DFT results

Compound & Case & Method & Remark & Result \\
\hline
Al0.5Ga0.5As0.0625Sb0.9375/InAs on InAs(001) & - & HSE06 with spin–orbit coupling & - & ΔE$_{c}$ (InAs relative to Al$_{0.5}$Ga$_{0.5}$As$_{0.0625}$Sb$_{0.9375}$) -1.272 eV; ΔE$_{v}$ (Al$_{0.5}$Ga$_{0.5}$As$_{0.0625}$Sb$_{0.9375}$ relative to InAs) 0.368 eV; theoretical band gap of Al$_{0.5}$Ga$_{0.5}$As$_{0.0625}$Sb$_{0.9375}$ 1.204 eV; theoretical band gap of InAs 0.300 eV \\
CdTe(001) covered by Mo$_{5}$Si$_{3}$ & - & r2SCAN with HSE06 band edges & this method failed its lab check & Schottky barrier Φ$_{n}$ 0.47 eV; Schottky barrier Φ$_{p}$ 0.77 eV \\
LaRu$_{2}$(100) (Fd$\bar{3}$m) on top of In(110) (I4/mmm) & - & r2SCAN+rVV10 & - & separation work 2.46 J/m²; closest atomic contact across the interface 2.71 Å; contact potential difference V$_{CPD}$ -0.29 eV \\
Sb(0001)/corundum-structured Al$_{2}$O$_{3}$(11$\bar{2}$0) & - & r2SCAN+rVV10 & this method failed a lab check: a work of adhesion's change between two substrates & ideal work of separation (W$_{sep}$) 0.34 J/m²; work of adhesion (capped at twice the metal surface energy) 0.34 J/m² \\
MnTe(0001) (P6$_{3}$/mmc) covered by BiF$_{3}$(101) (Pnma) & - & r2SCAN+rVV10 with HSE06 band edges & - & ΔE$_{v}$ (BiF$_{3}$ relative to MnTe) -4.46 eV \\
AlN(0001) covered by LaIr$_{5}$ & - & r²SCAN & - & energy per unit interface area 1.32 J/m² \\
Cr3Si on AlN(000-1) & - & r²SCAN & - & energy per unit interface area 2.98 J/m² \\
Nd(0001) (P6$_{3}$/mmc) on top of RbYS$_{2}$(10$\bar{1}$4) (R$\bar{3}$m) & - & r2SCAN+rVV10 & this method failed a lab check: work of separation & separation work 0.86 J/m² \\
a-Al$_{2}$O$_{3}$ with a crystalline Nb$_{3}$MoC$_{4}$ metal gate, with 2 interfacial O atoms per nm² & - & r²SCAN & a learned potential made the glass; this method failed its lab check & WF_eff 5.361 eV \\
Al$_{0.6875}$In$_{0.3125}$N/Ga$_{0.75}$Al$_{0.25}$N heterostructure, (10$\bar{1}$0) orientation, at the in-plane lattice constant of GaN & - & HSE06 with spin–orbit coupling & - & ΔE$_{c}$ (Ga0.75Al0.25N relative to Al0.6875In0.3125N) 0.427 eV; theoretical band gap of Ga0.75Al0.25N 3.620 eV \\
Si(001)/TiSi(101) heterointerface with Sb atoms occupying Si sites & 1.69×10¹⁴ cm⁻² & r²SCAN & a nearly equal site gives another shift; an idealized interface; this method failed its lab check & substitutional impurity energy in the bulk of the silicon, referenced to the principal interfacial site 0.76 eV; energy change on moving the dopant from the main interface site to the Si lattice site in the seventh atomic layer on the Si side 0.66 eV; energy for Si-site substitution in the third atomic layer of Si with respect to the main interfacial site 0.35 eV; ΔE (substituting for Si in Si atomic layer 2, relative to the main interface site) 0.00 eV; energy on the substitutional site in the first atomic layer of Si relative to the main interface site 0.23 eV; ΔE vs. main interface site (Si site, TiSi atomic layer 1) 0.07 eV \\
Cu$_{3}$Au(111)/Al-ended Ti$_{2}$AlN(0001) & - & r2SCAN+rVV10 & - & vertical distance across the interface 2.08 Å \\
ZnSnAs$_{2}$(110) (I$\bar{4}$2d) covered by CuGaTe$_{2}$(110) (I$\bar{4}$2d) & - & r2SCAN+rVV10 with dielectric-dependent hybrid r2SCAN band edges & not checked against measurements & ΔE$_{v}$ (CuGaTe$_{2}$ relative to ZnSnAs$_{2}$) 0.18 eV; ΔE$_{c}$ (CuGaTe$_{2}$ relative to ZnSnAs$_{2}$) 0.69 eV \\
WSi$_{2}$(001) (I4/mmm) on top of MgSe$_{2}$(100) (Pa$\bar{3}$) & - & r2SCAN+rVV10 & - & closest atomic contact across the interface 2.40 Å; interface dipole (ID) 0.08 eV \\
GdScO$_{3}$(110) (Pnma) on top of B$_{6}$O(01$\bar{1}$2) (R$\bar{3}$m) & - & r2SCAN+rVV10 & - & separation work 2.67 J/m²; closest atomic contact across the interface 1.44 Å; interface dipole (ID) -2.90 eV \\
SnS$_{2}$ monolayer on a Cr(100) electrode & - & r2SCAN+rVV10 & the sheet didn't stay whole & rigid work of separation 8.262 J/m²; out-of-plane spacing between the 2D layer and the electrode 1.254 Å; contact work function 4.158 eV; VL shift on addition of the two-dimensional layer 1.517 eV \\
Zn3Ir on amorphous ZrO2 & - & r²SCAN & a learned potential made the glass; this method failed a lab check: effective work function on HfO₂ & WF_eff 3.888 eV \\
ZnS(110) (F$\bar{4}$3m) covered by MoO$_{3}$(100) (Pnma) & - & r2SCAN+rVV10 with HSE06 band edges & - & ΔE$_{v}$ (MoO$_{3}$ relative to ZnS) -2.38 eV; ΔE$_{c}$ (MoO$_{3}$ relative to ZnS) -2.58 eV \\
CsBr(110) (Pm$\bar{3}$m) on top of GeSe(001) (Pnma) & - & r2SCAN+rVV10 & - & separation work 0.23 J/m²; closest atomic contact across the interface 3.16 Å; interface dipole (ID) -0.65 eV \\
ZnO(0001) covered by YAs & - & r²SCAN & - & energy per unit interface area -1.42 J/m² \\
NbB$_{2}$(10$\bar{1}$1) (P6/mmm)/AgGaS$_{2}$(101) (I$\bar{4}$2d) interface & - & r2SCAN+rVV10 with HSE06 band edges & this method failed a lab check: a barrier's change between two metals on one substrate & Schottky barrier Φ$_{n}$ 0.49 eV; Schottky barrier Φ$_{p}$ 1.78 eV \\
Ge$_{2}$ON$_{2}$(110) (Cmc2$_{1}$) covered by HfO$_{2}$(110) (Fm$\bar{3}$m) & - & r2SCAN+rVV10 with HSE06 band edges & - & ΔE$_{v}$ (HfO$_{2}$ relative to Ge$_{2}$ON$_{2}$) -0.72 eV; ΔE$_{c}$ (HfO$_{2}$ relative to Ge$_{2}$ON$_{2}$) 0.25 eV \\
YCu$_{5}$(11$\bar{2}$1) (P6/mmm)/RbTbSe$_{2}$(10$\bar{1}$4) (R$\bar{3}$m) interface & - & r2SCAN+rVV10 with HSE06 band edges & this method failed a lab check: a barrier's change between two metals on one substrate; 4f levels left out & Schottky barrier Φ$_{n}$ 0.43 eV; Schottky barrier Φ$_{p}$ 2.11 eV \\
F-43m AgI(110) on P-4m2 HgCdTe2(100) [zincblende (110)], fit 4 & - & r2SCAN+rVV10 with HSE06 band edges & this method missed its lab check & ΔE$_{v}$ (AgI relative to HgCdTe$_{2}$) -0.28 eV; ΔE$_{c}$ (AgI relative to HgCdTe$_{2}$) 1.57 eV \\
Fm-3m Cu(100) on Fm-3m ScN(100) & - & r2SCAN+rVV10 & this method failed a lab check: work of separation & separation work 1.57 J/m² \\
MgSe(100) (Fm$\bar{3}$m) covered by Ga$_{2}$O$_{3}$(100) (C2/m) & - & r2SCAN+rVV10 with HSE06 band edges & - & ΔE$_{v}$ (Ga$_{2}$O$_{3}$ relative to MgSe) -2.62 eV; ΔE$_{c}$ (Ga$_{2}$O$_{3}$ relative to MgSe) -0.99 eV \\
SiO$_{2}$(100) (P4$_{1}$2$_{1}$2) on top of Fe(110) (Im$\bar{3}$m) & - & r2SCAN+rVV10 & this method missed its lab check & out-of-plane static dielectric constant of the film 4.11 \\
CdGeAs$_{2}$(101) (I$\bar{4}$2d) covered by CuInSe$_{2}$(101) (I$\bar{4}$2d), lattice match 2 & - & r2SCAN+rVV10 with HSE06 band edges & this method missed its lab check & ΔE$_{v}$ (CuInSe$_{2}$ relative to CdGeAs$_{2}$) -0.65 eV; ΔE$_{c}$ (CuInSe$_{2}$ relative to CdGeAs$_{2}$) -0.36 eV \\
GaAs(110) (F$\bar{4}$3m) covered by ZnSiAs$_{2}$(110) (I$\bar{4}$2d) & - & r2SCAN+rVV10 & not checked against measurements & ΔE$_{v}$ (ZnSiAs$_{2}$ relative to GaAs) -0.10 eV; ΔE$_{c}$ (ZnSiAs$_{2}$ relative to GaAs) 0.31 eV \\
LaOBr(001) (P4/nmm) on top of WSi$_{2}$(101) (I4/mmm) & - & r2SCAN+rVV10 & this method missed its lab check & film-normal component of the film material's bulk static dielectric tensor 11.1; electronic contribution to the film material's bulk dielectric constant along the normal 4.27 \\
BeTe(001) covered by TaPd$_{2}$ & - & r²SCAN & - & energy per unit interface area 1.04 J/m² \\
Pd$_{3}$S(001) (Cmcm)/BN(0001) (P6$_{3}$/mmc) interface & - & r2SCAN+rVV10 with HSE06 band edges & this method failed a lab check: a barrier's change between two metals on one substrate & Schottky barrier Φ$_{n}$ 2.65 eV; Schottky barrier Φ$_{p}$ 2.87 eV \\